| compound | symmetry | functional | mean atomic volume [Å³/atom] |
|---|---|---|---|
| Ga4NbO8 | C2/m | PBEsol | 11.5 |
| NiCo2Fe4Mn | I4/mmm | PBEsol | 11.0 |